Within r2SCAN on r2SCAN+rVV10 geometries, one Cl2 molecule in SiO2 (amorphous) (remark: not checked against measurements; a learned potential made the glass) is found to have a binding energy at the deepest site in the host (free gas as zero, negative if bound, median across 5 cells) of -0.20 eV. One Kr atom in Si27C18O45H54 supercell representing low-k OSG (SiCOH) with 2 terminal methyls per 3 Si was studied in rev-vdW-DF2 on r2SCAN+rVV10 geometries (remark: not checked against measurements; the glass is a bond-switching model), where its binding energy at the deepest site in the host (free gas as zero, negative if bound, median across 5 cells) equals -0.24 eV.